With RPBE//rev-vdW-DF2, we obtain for the Langmuir–Hinshelwood step Rh(CH$_2$CHCH$_2$)* + H* → Rh* + CH$_3$CHCH$_2$* on the Al/Rh-terminated (110) face of RhAl (remark: this method puts whole depositions too far uphill) a reaction energy at infinite separation of the adsorbed species of 0.42 eV. Calculations on SiIN(C(CH$_3$)(NCH(CH$_3$)$_2$))(CH(CH$_3$)$_2$)* dissociation to SiI* + iPr-MeAMD* over the nickel-terminated (100) facet of δ-Ni$_2$Si (lattice constants b < a < c) (iPr-amd: N,N'-diisopropylacetamidinate) with r²SCAN+rVV10//rev-vdW-DF2 (remark: not checked against measurements; a bond is so stretched that an adsorbate may be little more than its pieces) yield a reaction energy at infinite separation of the adsorbed species of 0.01 eV. With rev-vdW-DF2//r²SCAN+rVV10, we obtain for the etch step *RhF + *F → RhF2(g) (the Rh is an adatom, and takes F from the terrace) on Rh(111) whose terrace holds 4.0 F atoms per nm² (0.99 nm² surface cell) (remark: not checked against measurements; its electronic state is in doubt; r2SCAN+rVV10's magnetism here may be an artefact; the open-shell product is less sure) a reaction energy to the separated products of 2.89 eV, an E$_{des}$ of the gaseous product of 3.20 eV and a product desorption energy from the most stable adsorption geometry found of 3.32 eV. Calculations on the reaction Ru(PhEt)* + O* → Ru(cyclo[C(CHCH3)CHCHCHCHCH])* + OH* on Ru(0001) (PhEt: ethylbenzene) with rev-vdW-DF2 (remark: this method puts whole depositions too far uphill) yield a reaction energy at infinite separation of the adsorbed species of 0.18 eV.